First-principles data

[r2SCAN] W₃Al₈ [C2/m]: compression modulus = 164 GPa
[r2SCAN] FeNiSbAs [Pmn2₁]: compression modulus = 110 GPa
[r2SCAN+U] Ni2SnO4 [Fd-3m]: compression modulus = 184 GPa
[r2SCAN] NiRhTe₄ [P2₁/c]: compression modulus = 78 GPa
[r2SCAN] fergusonite YNbO4 [C2/c]: compression modulus = 150 GPa
[r2SCAN] BaZrSe₃ [Pnma]: compression modulus = 63 GPa
[r2SCAN] Zr₅Co₃C [P4/mmm]: compression modulus = 140 GPa
[r2SCAN] BaMgGe [P4/nmm]: compression modulus = 35 GPa
[r2SCAN] Be₄SiN₄ [Pmma]: compression modulus = 240 GPa
[r2SCAN+U] Fe₂AlVO₆ [R3]: compression modulus = 227 GPa
[r2SCAN] Ge₃N₄ [I4̄2m]: compression modulus = 161 GPa; vs experimental value: Ge3N4 (γ, spinel, Fd-3m): bulk modulus 295 GPa (equation of state)
[r2SCAN] Cr₆PdGa₄ [Cmc2₁]: compression modulus = 94 GPa
[r2SCAN] Ti₄Mn [P2₁3]: compression modulus = 101 GPa
[r2SCAN] Ni3SnN [Pm-3m]: compression modulus = 195 GPa
[r2SCAN] YBiO₄ [P2₁/c]: compression modulus = 139 GPa
[r2SCAN] Ag₂ReCl₆ [P3̄1m]: compression modulus = 45 GPa
[r2SCAN] SrGa₂Ge₂O₈ [P2₁/c]: compression modulus = 71 GPa
[r2SCAN+rVV10] V₂MoO₈ [P2₁/m]: compression modulus = 69 GPa
[r2SCAN] Y₃Se₂S [Immm]: compression modulus = 87 GPa
[r2SCAN+rVV10] P₃O₇ [Pnma]: compression modulus = 45 GPa
[r2SCAN] V5Si3 [I4/mcm]: compression modulus = 208 GPa
[r2SCAN] Zr₃Al₂ [P4₂/mnm]: compression modulus = 111 GPa
[r2SCAN+U] NiMnO3 [Pnnm]: compression modulus = 151 GPa
[r2SCAN] Zr₂ZnN [Cmcm]: compression modulus = 150 GPa
[r2SCAN] LiTaNb2N4 [Pnnm]: compression modulus = 275 GPa
[r2SCAN] CsSrI₃ [Cmcm]: compression modulus = 13 GPa
[r2SCAN] MoB₂O₆ [Pmn2₁]: compression modulus = 14 GPa
[r2SCAN] CeCoB4 [I4/mmm]: compression modulus = 203 GPa
[r2SCAN+rVV10] ZrOSe [P2₁3]: compression modulus = 137 GPa
[r2SCAN] MnRu₄ [R3̄m]: compression modulus = 260 GPa
[r2SCAN] Ac₂Fe₃Si₄ [Cmcm]: compression modulus = 83 GPa
[PBEsol] NbNiAs [Pnma]: compression modulus = 211 GPa